First-principles data

We ran r2SCAN+rVV10 on C$_{20}$H$_{13}$Cl$_{2}$N$_{3}$ [P$\bar{1}$] and found that its 3p orbital population per Cl atom (occupied states) is 5.1 and its mean energy of the filled chlorine 3p states measured from the valence band edge is -3.39 eV.

We ran r2SCAN on Zn$_{3}$GaAl [C2/m] and found that its 3d orbital population per Zn atom (occupied states) is 10, its centre of gravity of the occupied Zn 3d states with respect to the Fermi energy is -7.77 eV, its 4s orbital population per Ga atom (occupied states) is 1.4, its centre of gravity of the occupied Ga 4s states with respect to the Fermi energy is -6.06 eV, its 4p orbital population per Ga atom (occupied states) is 2.6 and its centre of gravity of the occupied Ga 4p states with respect to the Fermi energy is -3.86 eV.